Simulation summary

compound  symmetry  functional  result
Y2CoFeO6  C2/m  r2SCAN+U  bandgap pressure coefficient α_P -4.0 meV/GPa; calculated volumetric deformation potential of the energy gap 0.74 eV; relative change in magnetic moment per unit volumetric strain, (dM/M)/(dV/V) 0.61; inverse volume compressibility 183 GPa
CaZnFe(AsO4)2(O2)  P-1  r2SCAN+U  bandgap pressure coefficient α_P -10.8 meV/GPa; calculated volumetric deformation potential of the energy gap 0.68 eV; calculated volume deformation potential of the minimum direct band gap 0.73 eV; relative change in magnetic moment per unit volumetric strain, (dM/M)/(dV/V) 0.05